{"formula": "Cs5SnBi2P", "sg": "P2_1/c", "xc": "r²SCAN+rVV10", "κ_lat along the a axis at 300 K from the phonon Boltzmann equation in r2SCAN [W/(m K)]": 0.34, "lattice thermal conductivity along the b axis at 300 K (BTE, r2SCAN) [W/(m K)]": 0.28, "c-axis lattice thermal conductivity at 300 K from the Boltzmann transport equation with r2SCAN [W/(m K)]": 0.34, "κ-weighted median phonon MFP (r2SCAN, BTE, 300 K) [nm]": 16.0, "r2SCAN-BTE orientationally averaged lattice thermal conductivity at 300 K in the isotopically pure limit [W/(m K)]": 0.32, "four-phonon scattering fraction for heat-carrying modes at 300 K from the Boltzmann transport equation with r2SCAN [%]": 9.0}
{"formula": "HgIn2Te3Se", "sg": "P212121", "xc": "r²SCAN+rVV10", "mass density [g/cm^3]": 6.29, "ΔE vs. competing phases [meV atom⁻¹]": 10, "cohesive energy per atom [eV atom⁻¹]": 2.74}
{"formula": "Na3Li3Fe3(PO4)4", "sg": "I2_13", "xc": "r²SCAN+U", "remark": "without LO-TO splitting", "ω_max(Γ) [1/cm]": 1136}
{"formula": "Au5Si3", "sg": "Pnc2", "xc": "DFT-r2SCAN", "net magnetization [μB/atom]": 0.00}
{"formula": "Sc3ZrRh4SbTe3", "sg": "P-42m", "case": "gap: G0W0, wavelength: 365, period: 100, width: 30, height: 150", "xc": "Meep, on r²SCAN with the gap of G0W0@r²SCAN", "polarization extinction ratio (PER) of the wire grid at 365 nm [dB]": 38.5, "wire-grid transmittance T at λ = 365 nm [%]": 63}
{"formula": "Cu3Ga2VO6", "sg": "C2/m", "xc": "r²SCAN+U", "net magnetization [μB/atom]": 0.00}
{"formula": "Ba2AlNbO6", "sg": "Fm-3m", "case": "temperature: 600", "xc": "Boltzmann equation in r²SCAN", "mean phonon thermal conductivity at 600 K calculated with the r2SCAN functional [W/(m K)]": 4.3, "lowest directional κL at 600 K (r2SCAN, phonon BTE) [W/(m K)]": 4.29, "ratio of largest to smallest principal lattice thermal conductivity at 600 K from the phonon Boltzmann equation at the r²SCAN level": 1.00, "mean phonon Γ/ω at 600 K (r2SCAN BTE) [%]": 4.60, "relative coherence contribution to the lattice thermal conductivity at 600 K (BTE, r2SCAN) [%]": 15.00}
{"formula": "B2 W0.5Mo0.5", "sg": "Pm-3m", "xc": "DFT-r2SCAN", "transport spin polarisation Pt (negative for minority spin) [%]": 0.00, "min. plasma freq. over all directions [eV]": 7.28, "largest principal plasma frequency [eV]": 7.28, "ρ × λ [10⁻¹⁶ Ω m²]": 7.7, "best-axis ρλ product [10⁻¹⁶ Ω m²]": 7.7, "product of bulk resistivity and mean free path along the least favourable axis [10⁻¹⁶ Ω m²]": 7.7}
{"formula": "AcGaN2", "sg": "P3_121", "xc": "G0W0@r²SCAN", "calculated smallest vertical QP gap minus fundamental QP gap (G₀W₀ without e–h interaction) [eV]": 0.24}
{"formula": "NaSn2S4", "sg": "Fd-3m", "xc": "G0W0@r²SCAN", "Fermi-level band narrowing in r2SCAN-based single-shot GW [%]": -9, "occupied quasiparticle bandwidth from one-shot GW on r2SCAN [eV]": 1.18, "G0W0 quasiparticle weight at the Fermi level (r2SCAN starting point)": 0.63}
{"formula": "(0 1 1)-oriented Cs2RbGaOS2 surface", "sg": "P2_1/c", "xc": "DFT-r2SCAN", "ionization potential (IP) [eV]": 3.14}
{"formula": "Li2AcAlS4", "sg": "Ama2", "xc": "DFT-r2SCAN", "average volume per atom [A^3/atom]": 21.6}
{"formula": "TiCu3Al", "sg": "Cmcm", "xc": "DFT-r2SCAN", "modulus of elasticity in shear [GPa]": 63, "modulus of elasticity in tension [GPa]": 167}
{"formula": "Ti3V2Sn3", "sg": "P63/mcm", "xc": "DFT-r2SCAN", "transport spin polarisation Pt (negative for minority spin) [%]": 0.00, "min. plasma freq. over all directions [eV]": 1.19, "largest principal plasma frequency [eV]": 2.28, "ρ × λ [10⁻¹⁶ Ω m²]": 39.0, "best-axis ρλ product [10⁻¹⁶ Ω m²]": 21.4, "product of bulk resistivity and mean free path along the least favourable axis [10⁻¹⁶ Ω m²]": 66.1}
{"formula": "ZnGa2GeN4", "sg": "I-42m", "case": "temperature: 300, mass of: N, mass: 10.0", "xc": "Boltzmann equation in the hybrid HSE06, with N's mass set to 10", "average κL at 300 K (HSE06 BTE, one element's mass modified) [W/(m K)]": 103.06, "largest principal value of the HSE06 BTE lattice thermal conductivity tensor at 300 K after mass substitution on one element [W/(m K)]": 106.74, "HSE06 Boltzmann-transport lattice thermal conductivity κl along the poorest-conducting direction at 300 K after mass substitution on one element [W/(m K)]": 101.22, "phonon thermal conductivity anisotropy (highest/lowest direction) at 300 K from the Boltzmann equation in HSE06, with mass substitution on one element": 1.05, "directionally averaged lattice thermal conductivity of the isotopically pure crystal at 300 K from the Boltzmann transport equation using HSE06, with an altered atomic mass for one element [W/(m K)]": 124.11, "average fractional linewidth Γ/ω at T = 300 K from the HSE06 phonon BTE with a fictitious mass for one atomic species [%]": 0.26}
{"formula": "Mg13HgSi7", "sg": "R3", "xc": "DFT-r2SCAN", "compression modulus [GPa]": 59}
{"formula": "GaN", "sg": "R3m", "xc": "DFT-r2SCAN", "mass density [g/cm^3]": 6.11, "ΔE vs. competing phases [meV atom⁻¹]": -643, "cohesive energy per atom [eV atom⁻¹]": 4.47, "experimental value": "GaN (P63mc): cohesive energy 205.6 kcal/mol (atomization energy per formula unit); GaN (zincblende, wurtzite): density 6.1 g/cm³ (300 K)"}
{"formula": "AgGa3", "sg": "R-3m", "xc": "DFT-r2SCAN", "mass density [g/cm^3]": 7.56, "ΔE vs. competing phases [meV atom⁻¹]": 75, "cohesive energy per atom [eV atom⁻¹]": 2.78, "total density of states (TDOS) at EF [per eV per atom]": 0.30}
{"formula": "(2 1 0)-oriented GdTiNbO6 surface", "sg": "Pna2_1", "xc": "DFT-r2SCAN", "surface energy per unit area [J/m²]": 1.03}
{"formula": "Bi2FeGaO6", "sg": "P1", "xc": "r²SCAN+U, with HSE06's ε∞", "maximum piezoelectric voltage constant g33 [mV m/N]": 164.7, "largest squared coupling factor of the longitudinal thickness mode [%]": 25.2, "maximum thickness-shear electromechanical coupling coefficient k² [%]": 37.9, "max. harvester FoM e31,f²/ε [GPa]": 26.8}
{"formula": "CuZr2N3", "sg": "R-3m", "xc": "r²SCANh", "calculated smallest direct gap [eV]": 2.38, "mass density [g/cm^3]": 6.05, "ΔE vs. competing phases [meV atom⁻¹]": 25}
{"formula": "CaMn4O5", "sg": "P-1", "xc": "r²SCAN+U", "modulus of elasticity in shear [GPa]": 70, "modulus of elasticity in tension [GPa]": 182}
{"formula": "HfTa11C6", "sg": "P-3m1", "xc": "DFT-r2SCAN", "formation enthalpy [eV atom⁻¹]": -0.68}
{"formula": "PdBi4", "sg": "Im-3m", "xc": "r²SCAN+rVV10", "average volume per atom [A^3/atom]": 30.1}